Co3Al3Cr2O12 in R3 was studied in DFT (r2SCAN), where its cell volume per atom equals 8.8 Å³/atom.
tetragonal LaOCl in P4/nmm was studied in hybrid DFT (HSE06), where its theoretical direct band gap equals 5.77 eV, its mass per unit volume equals 5.38 g/cm3 and its energy above the lowest-energy combination of other phases equals -191 meV/atom. Measurements on it find a density of 5.41 g/cm³.